Simulation summary

We ran r²SCAN ΔSCF on r²SCAN+rVV10 geometries on a surface O atom (bonded to Si, and to Si of the adsorbate; 0.3 Å below the adsorbate-free surface's top heavy atom) beside the adsorbed product of the step O-SiHMe(OEt)* + O3 → O-SiMe(OEt)(OOOH)* (earlier: SiHMe(OEt)2 binds at O-H and loses OEt as EtOH) on SiO2(101) (α-cristobalite, single SiOH: 4.9 nm⁻²) (θ = 0.61 nm⁻²) (remark: its lab check passed, but had no case like this; the product may have lower forms) and found that its O 1s BE (vs. E_vac of the adsorbate-free surface, one-point calibration to experiment) is 538.08 eV, its ΔBE(O 1s) vs. the substrate peak is 0.10 eV, its initial-state O 1s chemical shift referenced to the substrate signal is 0.13 eV and its final-state term of ΔEB(O 1s) relative to the substrate peak is -0.03 eV.